First-principles data

LaNi2GeN (Cmcm), (100) facet, 3.7 Å thick by GGA-PBEsol => specific surface energy 1.47 J/m²